{"formula": "single-layer SnS-type SnSiTe2 with upper Si/Te and lower Sn/Te atoms", "case": "structure relaxed starting from a polar configuration", "xc": "r²SCAN", "remark": "not checked against measurements; another form is lower than the polar one", "calculated VBM–CBM gap [eV]": 0.8}
{"formula": "perovskite-type CaTiO3 in which carbon replaces 1 of the titanium atoms in 8 formula units", "case": "sp. gr. P1, zero external stress", "xc": "r2SCAN+rVV10", "remark": "not checked against measurements", "calculated VBM–CBM gap [eV]": 3.0}
{"formula": "RP-phase Sr5Ti4O13 co-doped with 1 La and 1 Na at the Sr site per 2 f.u.", "case": "relaxed to zero stress, lowest-energy configuration sampled, SG P1", "xc": "HSE06 on r2SCAN+rVV10 geometries", "remark": "not checked against measurements", "calculated VBM–CBM gap [eV]": 3.2}
{"formula": "bilayer of GaSe-type GaInS2 (S-Ga-In-S from the bottom) on ZrS2 in AbC AbbA stacking", "case": "stacking order: bottom → top, anions: uppercase, in-plane lattices: strained to match", "xc": "LDA", "remark": "not checked against measurements", "calculated VBM–CBM gap [eV]": 0.7}
{"formula": "polar orthorhombic (Pca21) HfO2 with Sc on 6.25% of the cation sites and compensating vacancies on 1.56% of the O sites", "case": "clamped to the polar phase's (001) plane at -2% biaxial strain, in its own lowest orientation, one quasi-random Hf30Sc2O63 cell", "xc": "HSE06 on r2SCAN+rVV10 geometries", "remark": "not checked against measurements", "calculated VBM–CBM gap (counting any defect levels) [eV]": 5.1}
{"formula": "antipolar orthorhombic (Pbca) HfO2 with N on 3.12% of the anion sites and H on 3.12% of the anion sites", "case": "stress-free, Hf32O60N2H2 cell", "xc": "r2SCAN+rVV10", "remark": "not checked against measurements", "calculated VBM–CBM gap (counting any defect levels) [eV]": 4.2}
{"formula": "(Li, Al) co-doped layered hexagonal ZnO with 4.17% Li and 4.17% Al on the cation sites, layers held flat", "case": "unstressed, disorder represented by a single Zn44Li2Al2O48 quasirandom cell", "xc": "LDA", "remark": "the same calculation in HSE06 missed its lab check", "calculated VBM–CBM gap (counting any defect levels) [eV]": 1.1}
{"formula": "Mg,Ta-codoped polar orthorhombic HfO2 (Pca2₁) with 3.12% Mg and 6.25% Ta on the cation sites", "case": "stress-free, single Hf29Ta2MgO64 special quasirandom structure, lowest-barrier path found without constraints for polarization reversal in 32 formula units", "xc": "HSE06 on r2SCAN+rVV10 geometries", "calculated VBM–CBM gap (at the transition state) [eV]": 5.4}
{"formula": "In2S2Se monolayer, α-In2Se3 structure, sulfur-indium-sulfur-indium-selenium from the bottom", "case": "reversed form (fourfold metal above) on the polar form's lattice, polar form being the one with its fourfold metal below", "xc": "HSE06 on r2SCAN+rVV10 geometries", "remark": "not checked against measurements", "calculated VBM–CBM gap [eV]": 2.3}
{"formula": "Sn-doped m-ZrO2 (P21/c), 6.25 cat% Sn", "case": "epitaxially strained to the (111) plane of the polar phase at 0% biaxial strain, in its own lowest-energy orientation, single Zr30Sn2O64 SQS", "xc": "r2SCAN+rVV10", "remark": "not checked against measurements; the monoclinic phase is strongly distorted", "calculated VBM–CBM gap (counting any defect levels) [eV]": 4.5}
{"formula": "vacancy-compensated Gd-doped Pca2₁ Hf0.75Zr0.25O2, Gd on 12.5% of cation sites and vacancies on 3.12% of O sites", "case": "unstressed, disorder represented by a single Hf21Zr7Gd4O62 quasirandom cell", "xc": "HSE06 on r2SCAN+rVV10 geometries", "remark": "not checked against measurements; 4f levels left out", "calculated VBM–CBM gap (counting any defect levels) [eV]": 5.4}
{"formula": "w-ZnO:Co with Co at 8.33% of cation sites", "case": "stress-free, single Zn44Co4O48 special quasirandom structure, lowest-barrier path found without constraints for polarization reversal in 48 formula units", "xc": "HSE06 on r2SCAN+rVV10 geometries", "remark": "a structure has almost no gap, so the k-mesh may be too coarse", "calculated VBM–CBM gap (at the transition state) [eV]": 2.0}
{"formula": "La,F-codoped polar orthorhombic Hf0.5Zr0.5O2 (Pca2₁) with La on 3.12% of cation sites and F on 1.56% of anion sites", "case": "all stresses relaxed to zero, one SQS model Zr16Hf15LaO63F, homogeneous (not domain-wall) switching with polar and spacer layers swapped", "xc": "HSE06 on r2SCAN+rVV10 geometries", "remark": "another path to the same state is lower", "calculated VBM–CBM gap (at the transition state) [eV]": 6.2}
{"formula": "wz-Zn0.67Mg0.33O with Si and compensating vacancies on 4.17% and 4.17% of the cation lattice sites, respectively", "case": "zero stress, one Zn28Mg16Si2O48 SQS supercell, coherent switching path through the planar layered-hexagonal structure", "xc": "HSE06 on r2SCAN+rVV10 geometries", "calculated VBM–CBM gap (at the transition state) [eV]": 3.2}
{"formula": "beryllium- and hafnium-codoped wurtzite GaN, with 8.33% and 8.33% of cation sites occupied, respectively", "case": "zero stress, one Ga40Be4Hf4N48 SQS supercell, coherent switching path through the planar layered-hexagonal structure", "xc": "HSE06 on r2SCAN+rVV10 geometries", "calculated VBM–CBM gap (at the transition state) [eV]": 2.7}
{"formula": "AbC AbC-stacked SnSSe/SnS2 heterobilayer with SnSSe on top, ordered Se-Sn-S from the bottom", "case": "stacking order: bottom → top, anions: uppercase, in-plane lattices: strained to match", "xc": "optB86b-vdW", "remark": "not checked against measurements", "calculated VBM–CBM gap [eV]": 0.7}
{"formula": "antipolar orthorhombic (Pbca) HfO2 with S on 1.56% of the anion sites", "case": "Hf32O63S supercell, zero stress", "xc": "r²SCAN", "remark": "not checked against measurements", "calculated VBM–CBM gap (counting any defect levels) [eV]": 3.9}
{"formula": "Sc,Mo-codoped polar orthorhombic ZrO2 (Pca2₁) with 6.25% Sc and 3.12% Mo on the cation sites", "case": "all stresses relaxed to zero, one SQS model Zr29Sc2MoO64, homogeneous (not domain-wall) switching with polar and spacer layers swapped", "xc": "HSE06 on r2SCAN+rVV10 geometries", "remark": "the band's highest image may be no saddle; another path to the same state is lower", "calculated VBM–CBM gap (at the transition state) [eV]": 3.8}
{"formula": "tetragonal P42/nmc phase of HfO2 with La (3.12% of cation sites) and Y (3.12% of cation sites), charge-balanced by vacancies on 1.56% of the O sublattice", "case": "unstressed, disorder represented by a single Hf30LaYO63 quasirandom cell", "xc": "HSE06", "remark": "not checked against measurements; the tetragonal cell is distorted, and is tetragonal only on average", "calculated VBM–CBM gap (counting any defect levels) [eV]": 5.9}
{"formula": "ZrO2 in the polar orthorhombic phase (space group Pca2_1, No. 29) with uncompensated V_O on 1.56% of O sites", "case": "Zr32O63 cell, energetically most favorable orientation of this phase when held to the polar phase's (111) plane at +2% equibiaxial strain", "xc": "PBEsol", "remark": "not checked against measurements", "calculated VBM–CBM gap (counting any defect levels) [eV]": 1.2}
{"formula": "wurtzite AlN with Be on 8.33% of the cation sites and Ge on 8.33% of the cation sites", "case": "stress-free, one quasi-random Al40Be4Ge4N48 cell, uniform polarization reversal through the layered hexagonal structure", "xc": "HSE06 on r2SCAN+rVV10 geometries", "calculated VBM–CBM gap (at the transition state) [eV]": 3.7}
{"formula": "antipolar orthorhombic (Pbca) ZrO2 with Sr on 6.25% of the cation sites and compensating vacancies on 3.12% of the O sites", "case": "clamped to the polar phase's (001) plane at 0% biaxial strain, in its own lowest orientation, one quasi-random Zr30Sr2O62 cell", "xc": "HSE06 on r2SCAN+rVV10 geometries", "remark": "not checked against measurements", "calculated VBM–CBM gap (counting any defect levels) [eV]": 5.3}
{"formula": "ZrO2 + 12.5 at.% La (cation basis), orthorhombic Pbca, antipolar, with 3.12% of O sites empty to balance the dopant charge", "case": "epitaxially strained to the (111) plane of the polar phase at 0% biaxial strain, in its own lowest-energy orientation, single Zr28La4O62 SQS", "xc": "HSE06 on r2SCAN+rVV10 geometries", "remark": "not checked against measurements", "calculated VBM–CBM gap (counting any defect levels) [eV]": 5.2}
{"formula": "vacancy-compensated Al-doped Pca2₁ HfO2, Al on 12.5% of cation sites and vacancies on 3.12% of O sites", "case": "epitaxially strained to the (001) plane of the polar phase at 0% biaxial strain, in its own lowest-energy orientation, single Hf28Al4O62 SQS", "xc": "r²SCAN", "remark": "not checked against measurements", "calculated VBM–CBM gap (counting any defect levels) [eV]": 4.4}
{"formula": "lithium- and gallium-codoped wurtzite ZnO, with 16.7% and 16.7% of cation sites occupied, respectively", "case": "unstressed, disorder represented by a single Zn32Li8Ga8O48 quasirandom cell", "xc": "HSE06 on r2SCAN+rVV10 geometries", "remark": "this method missed its lab check", "calculated VBM–CBM gap (counting any defect levels) [eV]": 2.2}
{"formula": "polar orthorhombic (Pca21) Hf0.5Zr0.5O2 with Ce on 12.5% of the cation sites", "case": "(111) thin film, in-plane biaxial strain +2%, one Hf14Zr14Ce4O64 quasirandom supercell, homogeneous ferroelectric switching along the polar/spacer layer-exchange path", "xc": "HSE06 on r2SCAN+rVV10 geometries", "remark": "the band's highest image may be no saddle; another path to the same state is lower", "calculated VBM–CBM gap (at the transition state) [eV]": 4.0}
{"formula": "vacancy-compensated Al-doped Pca2₁ ZrO2, Al on 12.5% of cation sites and vacancies on 3.12% of O sites", "case": "epitaxially strained to the (111) plane of the polar phase at +2% biaxial strain, in its own lowest-energy orientation, single Zr28Al4O62 SQS", "xc": "r2SCAN+rVV10", "remark": "not checked against measurements; the best-oriented polar phase is strongly distorted", "calculated VBM–CBM gap (counting any defect levels) [eV]": 4.2}
{"formula": "Hf0.5Zr0.5O2 + 12.5 at.% Sc (cation basis), orthorhombic Pbca, antipolar, with 3.12% of O sites empty to balance the dopant charge", "case": "epitaxially strained to the (001) plane of the polar phase at 0% biaxial strain, in its own lowest-energy orientation, single Hf14Zr14Sc4O62 SQS", "xc": "r²SCAN", "remark": "not checked against measurements", "calculated VBM–CBM gap (counting any defect levels) [eV]": 4.2}
{"formula": "AbA-BcB-AbA-BcB-CaC-AbA-stacked 6L WS2", "case": "bottom-up stacking notation, uppercase anions", "xc": "rev-vdW-DF2 with spin-orbit coupling", "remark": "not checked against measurements", "calculated VBM–CBM gap [eV]": 0.9}
{"formula": "wurtzite AlN with Mg and Zr substituting for 25% and 25% of all cations, respectively, and occupying entire [0001] cation columns", "case": "stress: 0, cell: Al24Mg12Zr12N48, polarization switching: homogeneous, path: via layered hexagonal", "xc": "HSE06 on r2SCAN+rVV10 geometries", "calculated VBM–CBM gap (at the transition state) [eV]": 2.7}
{"formula": "polar orthorhombic (Pca21) ZrO2 with Ti on 12.5% of the cation sites", "case": "epitaxially strained to the (001) plane of the polar phase at +2% biaxial strain, in its own lowest-energy orientation, single Zr28Ti4O64 SQS", "xc": "HSE06 on r2SCAN+rVV10 geometries", "remark": "not checked against measurements", "calculated VBM–CBM gap (counting any defect levels) [eV]": 4.8}
{"formula": "rock salt ZnO with Na on 8.33% of the cation sites and Sc on 8.33% of the cation sites", "case": "stress-free, one quasi-random Zn40Na4Sc4O48 cell", "xc": "r2SCAN+rVV10", "remark": "the same calculation in HSE06 missed its lab check", "calculated VBM–CBM gap (counting any defect levels) [eV]": 2.0}